Calculated properties

KBi2Te4 (P4/mmm, #123) was studied in r2SCAN meta-GGA, where its solar absorptance of a flat surface equals 29 %, its plasmonic quality factor −ε1/ε2 at 633 nm equals 1.75, its reflectance R at λ = 633 nm equals 70 % and its difference in %R between polarizations (λ = 633 nm) equals 57 points.
InTaSe2 (P-6m2, #187) was studied in r2SCAN+rVV10, where its solar absorptance of a flat surface equals 53 %, its plasmonic quality factor −ε1/ε2 at 633 nm equals 0.00 and its reflectance R at λ = 633 nm equals 45 %.
BiSn2Te2 (R-3m, #166) was studied in r2SCAN meta-GGA, where its solar absorptance of a flat surface equals 19 %, its plasmonic quality factor −ε1/ε2 at 300 nm equals 2.00, its reflectance R at λ = 300 nm equals 72 % and its light transmittance τv of a layer of thickness 10 nm under daylight illumination equals 20 %.
SnTaS2 (P63/mmc, #194) was studied in r2SCAN+rVV10, where its solar absorptance of a flat surface equals 48 %, its plasmonic quality factor −ε1/ε2 at 633 nm equals 0.24, its reflectance R at λ = 633 nm equals 51 %, its light transmittance τv of a layer of thickness 10 nm under daylight illumination equals 49 %, its difference in %R between polarizations (λ = 633 nm) equals 21 points and its second-largest principal plasma energy ħω_p as a fraction of the largest equals 1.
Li2NiSn2 (I41/amd, #141) was studied in r2SCAN meta-GGA, where its solar absorptance of a flat surface equals 37 %, its plasmonic quality factor −ε1/ε2 at 633 nm equals 0.00, its reflectance R at λ = 633 nm equals 38 %, its light transmittance τv of a layer of thickness 10 nm under daylight illumination equals 37 %, its difference in %R between polarizations (λ = 633 nm) equals 6 points and its second-largest principal plasma energy ħω_p as a fraction of the largest equals 1.
NbSe2 (C2/m) was studied in r2SCAN meta-GGA, where its solar absorptance of a flat surface equals 58 %, its light transmittance τv of a layer of thickness 200 nm under daylight illumination equals 0.0 %, its reflectance R at λ = 633 nm equals 47 %, its plasmonic quality factor −ε1/ε2 at 633 nm equals 0.28 and its difference in %R between polarizations (λ = 633 nm) equals 44 points.
MgAlGe (P4/nmm, #129) was studied in r2SCAN meta-GGA, where its solar absorptance of a flat surface equals 33 %, its plasmonic quality factor −ε1/ε2 at 800 nm equals 0.64, its reflectance R at λ = 800 nm equals 74 %, its light transmittance τv of a layer of thickness 10 nm under daylight illumination equals 29 %, its difference in %R between polarizations (λ = 800 nm) equals 8 points and its second-largest principal plasma energy ħω_p as a fraction of the largest equals 1.
ScCu2 (I4/mmm, #139) was studied in r2SCAN+rVV10, where its solar absorptance of a flat surface equals 49 %, its plasmonic quality factor −ε1/ε2 at 633 nm equals 0.00 and its reflectance R at λ = 633 nm equals 44 %.
Within r2SCAN+rVV10, SrAuZn (Pnma, #62) is found to have a solar absorptance of a flat surface of 37 %, a plasmonic quality factor −ε1/ε2 at 633 nm of 0.16, a reflectance R at λ = 633 nm of 52 %, a light transmittance τv of a layer of thickness 10 nm under daylight illumination of 29 % and a difference in %R between polarizations (λ = 633 nm) of 10 points.
Y4HgTe3 (Cmmm) was studied in r2SCAN+rVV10, where its solar absorptance of a flat surface equals 57 % and its plasmonic quality factor −ε1/ε2 at 800 nm equals 0.00.
CaZn4Al (Cmmm, #65) was studied in r2SCAN meta-GGA, where its solar absorptance of a flat surface equals 33 %, its plasmonic quality factor −ε1/ε2 at 300 nm equals 0.93, its reflectance R at λ = 300 nm equals 62 %, its light transmittance τv of a layer of thickness 10 nm under daylight illumination equals 13 % and its difference in %R between polarizations (λ = 300 nm) equals 18 points.
Within r2SCAN meta-GGA, Ag3O (P-31m, #162) is found to have a solar absorptance of a flat surface of 60 %, a light transmittance τv of a layer of thickness 200 nm under daylight illumination of 0.0 %, a second-largest principal plasma energy ħω_p as a fraction of the largest of 0.78, a reflectance R at λ = 555 nm of 39 %, a plasmonic quality factor −ε1/ε2 at 555 nm of 0.00 and a difference in %R between polarizations (λ = 555 nm) of 2 points.